Calculations on Ta2FeCoNi4 (Cmmm) with rMS-RPBEl yield a D(E) averaged from about 0.2 eV below to about 0.2 eV above EF of 0.516 states/eV per atom, a spin polarisation of the electronic states near the Fermi level of -40.29 % and a highest spin magnetic moment among all atomic sites of 1.829 μB.
With GGA-PBEsol, we obtain for Ca2CuO2F2 (I4/mmm) a calculated band-gap energy of 0.00 eV.